Computed values

| Crystal | Symmetry | System | Theory | Remark | Result |
|---|---|---|---|---|---|
| SnCdLa2O6 (001) | P21/c | 12.0 Å slab | PBE | - | electron affinity 3.41 eV |
| AlGa3N3P | Cm | Zn on the Ga site (site 3 of 3), Zn doping level: 5.56% | LDA | doubtful | net spin moment of the cell 0.333 μB; largest spin moment on one atom 0.095 μB |
| tetragonal TiPbO3 | - | at a (001) biaxial strain of +2% | HSE06 | - | theoretical widest gap near the Fermi level 2.884 eV; theoretical gap between filled and empty levels 2.884 eV |
| ordered Ga0.5Al0.5P | P3m1 | neutral Ga-site vacancy, 36-atom simulation cell | LDA | - | net spin moment of the cell 1.074 μB; largest spin moment on one atom 0.365 μB |
| ordered HfGe0.5Si0.5O4 | I-4 | neutral O-site vacancy (next to 1 Ge), 24-atom simulation cell | PBE | - | largest shift of a host atom 0.345 Å |
| VTiSi4 | F222 | - | PET-OMAD-S (machine-learned potential) | - | volume 13.1 Å³ per atom |
| ordered Ge0.75Si0.25O2 | Pmmm | Ga on the Ge site (site 1 of 3), 1 in every 9 substituted | PBE | doubtful | net spin moment of the cell 0.184 μB; largest spin moment on one atom 0.011 μB |
| ordered WSe1.75Te0.25 | Cm | neutral W-site vacancy (site 1 of 4), 24-atom simulation cell | HSE06 | - | theoretical widest gap near the Fermi level 0.245 eV; theoretical gap between filled and empty levels 0.245 eV |
| ordered KO3Br0.5Cl0.5 | R3m | - | LDA | - | hole mass (harmonic mean over directions) 1.530 m_e; shear modulus (Hill average) 17.44 GPa; Young's modulus (Hill average) 43.47 GPa; elastic constant C11 61.92 GPa; elastic constant C12 19.67 GPa; elastic constant C13 20.24 GPa |
| AgInTe2 (100) | P-421m | 7.3 Å slab | PET-OMAD-S (machine-learned potential) | - | surface energy 0.12 J/m² |
| NiTiSi2 | P4/mmm | neutral Ti-site vacancy, 32-atom simulation cell | PBEsol | - | density of states within about 0.4 eV of the Fermi level 0.511 states/eV per atom |
| MoSeTe | P3m1 | 2D slab, 1-layer | optB88-vdW | doubtful | ionization energy 5.74 eV |
| FeNaAs (100) | P4/nmm | 9.7 Å slab | LDA | doubtful | density of states within about 0.2 eV of the Fermi level 0.977 states/eV per atom |
| CdBe3S3Se | R3m | - | PET-OMat-S (machine-learned potential) | - | volume 17.6 Å³ per atom |
| PtS2 | P-3m1 | P substituting for S, under -0.8% of biaxial strain in the (0001) plane, 1 in 18 | LDA | doubtful: it includes the strain energy of another functional's geometry | substitution energy 0.26 eV |
| Rb4SeS4 | P-43m | - | PBE | - | volume 35.3 Å³ per atom |
| NbP | P-6m2 | neutral P-site vacancy, 36-atom simulation cell | PBEsol | - | mean outward shift of the defect site's first shell of neighbours 0.003 Å; largest shift of a host atom 0.032 Å |
| nevskite (BiSe) | P-3m1 | neutral interstitial C, supercell of 36 atoms, under bismuth-rich conditions | PBE+D3(BJ) | - | formation energy 4.41 eV |
| anatase HfO2 | I41/amd | (001) surface, 13.2 Å film | HSE06 | - | ionization energy 6.93 eV |
| Cu2Co (001) | I4/mmm | 16.8 Å slab | PBE | - | mean distance to the nearest neighbour 2.493 Å; distance between the film's outermost nuclei 14.88 Å; shortest distance between two atoms 2.493 Å |
| AuNa2 (100) | I4/mcm | 7.4 Å slab | r2SCAN+SOC | - | work function 2.52 eV |
| Rb5H4Cl | I4/mmm | - | PBE | - | volume 35.0 Å³ per atom |
| W2Zr | Fd-3m | neutral W-site vacancy, supercell of 24 atoms, under tungsten-rich conditions | r²SCAN | - | formation energy 4.47 eV |
| ordered YTa0.5Nb0.5O4 | P2 | neutral Nb-on-Y antisite (site 2 of 2), 24-atom supercell, elemental reference states | MACE-MPA-0 (machine-learned potential) | - | formation energy 4.82 eV |